Calculated properties

At the mBJ level, Zr2PbSiO8 in I-4m2, no. 119 (remark: doubtful) shows an average electron effective mass of 1.19 mₑ.
According to PBEsol, ZnSiO3 in C2/m, no. 12 has an average electron effective mass of 0.33 mₑ.